DFT-PBEsol predicts that a Pb(Mg) center (site 4 of 4) in Ca₃Mg₇Ag₄ in No. 12 (1 in 21) has a substitution energy of -0.3 eV. SevenNet-l3i5 (machine-learned potential) predicts that MgZnIn₄Si₂N₈ in No. 38 has a bulk modulus of 150 GPa. DFT (LDA) gives a two-dimensional structure of stibnite Sb₂S₃ (2 layers) a hole mass (harmonic mean over directions) of 0.585 m_e. DFT (r2SCAN) predicts that Sr₈TeSe₃H₈ in No. 12 has a formation energy of -1.3 eV per atom. DFT (LDA) gives an Al(Ge) center (site 1 of 5) in Ge₇C in No. 25 (1 in 56) (remark: doubtful: it includes the strain energy of another functional's geometry) a substitution energy of 0.2 eV. TASK gives the (110) surface plane of Ru₂Ir₃Zn in No. 123 (7.6 Å film) a density of states within about 0.2 eV of the Fermi level of 1.040 states/eV per atom. hybrid DFT (HSE06) gives the (0001) surface plane of Sc₆Sn₂O in No. 164 (20.4 Å film) (remark: doubtful: it includes the strain energy of another functional's geometry) a surface energy of 1.2 J/m². hybrid DFT (HSE06) predicts that a Mo(Nb) center in NbCu₂ in No. 191 (1 in 12) (remark: doubtful: it includes the strain energy of another functional's geometry) has a substitution energy of 1.2 eV. SevenNet-l3i5 (machine-learned potential) gives the (100) surface plane of Ba₃LaO₄ in No. 139 (10.7 Å film) a surface energy of 0.0 J/m². evGW@r2SCAN gives an As(Ga)× center (site 4 of 8) in ordered GaAs₀.₈₇₅Sb₀.₁₂₅ in No. 6 (32-atom cell) (remark: doubtful: the step to a band edge, which was taken from another method's bands, may not hold here) a calculated widest gap near the Fermi level of 0.740 eV and a calculated gap between filled and empty levels of 0.740 eV. hybrid DFT (HSE06) gives a Pᵢ× center in K₂NaInP₂ in No. 15 (24-atom cell) (remark: doubtful: the moment doesn't fit the electron count, so bands are partly filled on this k-mesh) a calculated widest gap near the Fermi level of 0.377 eV, a calculated gap between filled and empty levels of 0.000 eV, a net spin moment of the cell of 0.500 μB and a largest spin moment on one atom of 0.092 μB. DFT (LDA) gives the (11-20) surface of Ti4GaAlN2 in P-6m2 (4.5 Å film) a work function of 3.5 eV.